Calculated properties

With HSE06, we obtain for Co2Si [P-62m] a lowest optical phonon at the zone centre (negative if imaginary) of 97.00 cm⁻¹.
With PET-OMAD-S (machine-learned potential), we obtain for Cu₃Si₂ [C2/m] a lowest optical phonon at the zone centre (negative if imaginary) of 128.7 cm⁻¹.